According to r²SCAN, Ba4Mg (I4/m) (remark: without LO-TO splitting) has a highest Γ-point phonon frequency of 159 cm-1.